DFT results

formula	space group	method	N(E) within ~0.2 eV of EF [states/eV per atom]	maximum site-projected spin moment [μB]
monoclinic Cr₂CuS₄	P2/m	SCAN	0.437	2.849